Simulation summary

Q: What does r2SCAN+rVV10//rev-vdW-DF2 give for CO adlayer on the Si-terminated WSi2(112) surface (tetragonal phase) (surface cell area 1.24 nm²) (remark: not checked against measurements; the surface itself rearranges; at best metastable in rev-vdW-DF2)?
A: The ΔE_ads per adsorbate (mean, 8.0 nm^-2, negative = exothermic) is -0.83 eV and the ΔE_ads per adsorbate (mean, 12.1 nm^-2, negative = exothermic) is -0.64 eV.